crystal; symmetry; case; functional; remark; lattice thermal conductivity at 200 K [W/(m K)]; lattice thermal conductivity at 400 K [W/(m K)]; lattice thermal conductivity at 600 K [W/(m K)]
cubic diamond (C); -; Zn(C) center, q = -2, defect density 1×10²⁰ cm⁻³, without phonon-carrier scattering; r2SCAN + T-matrix and Boltzmann transport; this method missed its lab check on dopants that give free carriers; 942; 486; 418
β-Ga2O3; -; Mg(Ga) center, q = -1 defects on Ga(oct) sites at 1E20/cm³, excl. free-carrier scattering, directional avg.; r2SCAN + T-matrix and Boltzmann transport; "this method missed its lab check on dopants that give free carriers; the defect's scattering is probably a little low"; 29.6; 13.0; 8.41
α-Al2O3; -; H(i) center, defect charge -1, conc. 1E20 cm-3, w/o free-carrier scattering, directional avg.; HSE06 (partly with r2SCAN force constants) + T-matrix and Boltzmann transport; "the same calculation in r2SCAN missed its lab check on dopants that give free carriers; the defect's scattering is probably a little low"; 56.4; 23.1; 15.2
4H-SiC; #186; Ga(C) center, 4H phase, 1×10²⁰ defects/cm³ on C h sites, +1 charge state, spin moment 2 μB each, excluding scattering by free carriers, isotropic average; HSE06 (partly with r2SCAN force constants) + T-matrix and Boltzmann transport; "the same calculation in r2SCAN missed its lab check on dopants that give free carriers; the defect's scattering is probably a little low; leaves out scattering by the defect's spin or reorientation; from a small supercell, whose images affect the defect strongly"; 225; 112; 79.5
Ge; -; Na(i) center, q = +1, defect density 1×10²⁰ cm⁻³, without phonon-carrier scattering; r2SCAN + T-matrix and Boltzmann transport; this method missed its lab check on dopants that give free carriers; 70.2; 35.7; 24.0
Si; -; Sb(Si) center, q = +1, defect density 1×10²⁰ cm⁻³, without phonon-carrier scattering; PBEsol (partly with r2SCAN force constants) + T-matrix and Boltzmann transport; the same calculation in r2SCAN missed its lab check on dopants that give free carriers; 90.5; 49.9; 34.9
AlN; -; Mg(i) center, defect charge +2, conc. 1E20 cm-3, w/o free-carrier scattering, directional avg.; HSE06 (partly with r2SCAN force constants) + T-matrix and Boltzmann transport; "the same calculation in r2SCAN missed its lab check on dopants that give free carriers; the defect's scattering is probably a little low"; 304; 135; 91.0
GaAs; -; F(i) center, q = -1, defect density 1×10²⁰ cm⁻³, without phonon-carrier scattering; PBEsol (partly with r2SCAN force constants) + T-matrix and Boltzmann transport; "the same calculation in r2SCAN missed its lab check on dopants that give free carriers; the defect's scattering is probably a little low"; 30.4; 16.8; 11.6
cubic BN; -; Na(i) center, q = +1, defect density 1×10²⁰ cm⁻³, without phonon-carrier scattering; HSE06 (partly with r2SCAN force constants) + T-matrix and Boltzmann transport; "the same calculation in r2SCAN missed its lab check on dopants that give free carriers; the defect's scattering is probably a little low"; 655; 271; 222
bixbyite In2O3; Ia-3; interstitial B, charge +3, no free-carrier scattering, 1e20 defects/cm³; PBEsol (partly with r2SCAN force constants) + T-matrix and Boltzmann transport; "the same calculation in r2SCAN missed its lab check on dopants that give free carriers; the defect's scattering is probably a little low"; 13.5; 7.19; 5.15
zinc-blende Ge0.5Si0.5; -; W(Ge) center, ordered structure, neutral charge state, 2 unpaired electrons, defect concentration 1×10²⁰ cm⁻³; HSE06 (partly with r2SCAN force constants) + T-matrix and Boltzmann transport; "the same calculation in r2SCAN missed its lab check; leaves out scattering by the defect's spin or reorientation; from a small supercell, whose images affect the defect strongly; the real, disordered material conducts heat much less well"; 57.8; 34.7; 26.6
ZnInGaO4; #160; Li(Ga) center, ordered host, defect charge -2, defect density 1E20/cm³, carrier scattering of phonons omitted, direction-averaged; PBEsol (partly with r2SCAN force constants) + T-matrix and Boltzmann transport; "the same calculation in r2SCAN missed its lab check on dopants that give free carriers; the defect's scattering is probably a little low; the real, disordered material conducts heat much less well"; 32.2; 14.4; 9.27